Simulation summary

## orthorhombic In2SeS in Imm2, sheet, 1 monolayer
HSE06+D3(BJ) results
CBM depth below vacuum: 4.12 eV